Computed values

DFT-PBEsol predicts that the band of the rock of SiH3 bonded to Ge (2 modes per cell) at the reacting site after the step SiH3Cl(g) → SiH3* + Cl* (at the two atoms of one dimer (bare Ge and bare Ge)) on otherwise H-terminated Si(001)-2×1 (2.4 nm² cell) (remark: not checked against measurements; the product may have lower forms; rough, from few k-points) has a total in-plane IR intensity per cell (both components added) of 5.6 km/mol.

r2SCAN+rVV10 gives the band of the Hf-N stretch of N bonded to two C and Hf (mixed with the rock of CH3 bonded to N; the 2nd highest in wavenumber of 3 such; one mode per cell) at the reacting site after the step O-H* + Hf(NEtMe)4 → O-Hf(NEtMe)3* + HNEtMe on a-SiO$_{2}$ (4.1 OH/nm²) (1.5 nm² cell) (remark: not checked against measurements; one small patch, and a learned potential made the glass; the product may have lower forms) an infrared intensity per cell for polarization perpendicular to the surface of 0.8 km/mol.